According to HSE, Be on the Zr site (Be_Zr) in ordered Hf₀.₅Zr₀.₅O₂ (P2₁) (atomically ordered alloy) has a shortest Be–O bond length, q = +3 of 1.64 Å, an off-center distance of the Be dopant, charge state +3 of 0.88 Å, a shortest Be–O bond length, q = +2 of 1.66 Å, an off-center distance of the Be dopant, charge state +2 of 0.65 Å, a shortest Be–O bond length, q = -2 of 1.54 Å and an off-center distance of the Be dopant, charge state -2 of 1.06 Å.